DFT results

Task: estimate the HSE result for a neutral vanadium monovacancy in cubic CrGeV6 (space group Pm-3) (32-atom supercell, elemental reference states) (remark: doubtful: it includes the strain energy of another functional's geometry).
Answer: ΔEf 3.32 eV

Q: What does HSE give for a neutral Si vacancy (4-fold site) in La2Ni4GeSi3 (space group P-4m2) (30-atom cell, from the pure elements) (remark: doubtful: it includes the strain energy of another functional's geometry)?
A: The ΔEf is 2.14 eV.

Q: What does r²SCAN give for a neutral tungsten monovacancy in tetragonal Co9Nb2W (space group P4/mmm) (48-atom supercell, elemental reference states)?
A: The ΔEf is 3.36 eV.

Task: estimate the optPBE-vdW result for a neutral boron interstitial in tetragonal O7Sr3Ta2 (space group I4/mmm) (24-atom supercell, elemental reference states) (remark: doubtful: it includes the strain energy of another functional's geometry).
Answer: ΔEf 1.49 eV

Q: What does GGA-PBEsol give for a neutral tin monovacancy (site 1 of 3) in tetragonal Ca2Pt3RhSn4 (space group P-4m2) (30-atom supercell, elemental reference states)?
A: The ΔEf is 1.79 eV.

Q: What does GGA-PBEsol give for a neutral strontium monovacancy in orthorhombic In6IrSr (space group Pmma) (32-atom supercell, elemental reference states)?
A: The ΔEf is 2.23 eV.

Q: What does GGA-PBEsol give for a neutral nitrogen interstitial in tetragonal Fe2Nb2Y (space group I4/mmm) (25-atom supercell, elemental reference states)?
A: The ΔEf is -1.69 eV.

Task: estimate the GGA-PBEsol result for a neutral barium monovacancy (13-fold site) in triclinic Ba5Bi2P (space group P-1) (32-atom supercell, elemental reference states).
Answer: ΔEf 0.75 eV